NaPbSbTe3 (Pmn21)
functional: HSE06 hybrid DFT
calculated smallest valence-to-conduction band separation at the same k-point: 0.91 eV

CsTc3Sb5 (P6/mmm)
functional: r2SCAN meta-GGA
volume per atom: 29.6 Å3/atom